Computed values

Within r2SCAN, a periodically ordered alloy containing 1 Si_Ge per 32 Ge lattice sites in Ge (germanium) in Fd$\bar{3}$m (neutral Ge31Si cell of symmetry I-43m, in tension along [111], other stresses relaxed) is found to have a distance between the Ge-Ge neighbours that the load stretches most (at 12.5% tensile strain) of 2.718 Å, a distance between the Ge-Ge neighbours that the load stretches most (at 15% tensile strain) of 2.786 Å, a distance between the Ge-Ge neighbours that the load stretches most (at 17.5% tensile strain) of 2.870 Å and a distance between the Ge-Ge neighbours that the load stretches most (at 20% tensile strain) of 2.953 Å.